Benchmark for Rb2LiVF6 (Fm-3m)

Lattice constant a
- calculated, r2SCAN: 8.177 Å
- measured: 8.248 Å (cubic elpasolite, high-pressure form)